DFT results

Calculations on CrGeWO6 in P42nm (at 600 K) with r2SCAN+U yield a phonon thermal conductivity along the a axis of 11 W m-1 K-1, a lattice thermal conductivity along the b axis of 11 W m-1 K-1 and a lattice thermal conductivity κ_l in the c direction of 11 W m-1 K-1.
Calculations on Cu2CdSiTeS3 in Cm (at 300 K) with r²SCAN yield a phonon thermal conductivity along the a axis of 3.8 W m-1 K-1, a lattice thermal conductivity along the b axis of 3.4 W m-1 K-1 and a lattice thermal conductivity κ_l in the c direction of 3.4 W m-1 K-1.
With r²SCAN, we obtain for CaAl2SiN4 in Pmn21 (at 600 K) a κ_L of 14 W m-1 K-1, a lattice thermal conductivity κ_l in the absence of isotopic disorder of 14 W m-1 K-1, a lattice thermal conductivity at a crystallite size of 100 nm of 8.6 W m-1 K-1, a lattice thermal diffusivity of 4.4 mm²/s, a heat capacity at constant volume (C_v) of 3.17 MJ/(m³ K) and an anharmonic phonon line width in % of frequency (heat-capacity-weighted average) of 1.2.
With r²SCAN, we obtain for LiScPdGe in F-43m (at 600 K) a κ_L of 3.3 W m-1 K-1, a lattice thermal conductivity κ_l in the absence of isotopic disorder of 3.4 W m-1 K-1, a lattice thermal conductivity at a crystallite size of 100 nm of 2.7 W m-1 K-1, a lattice thermal diffusivity of 1.3 mm²/s, a heat capacity at constant volume (C_v) of 2.64 MJ/(m³ K) and an anharmonic phonon line width in % of frequency (heat-capacity-weighted average) of 2.5.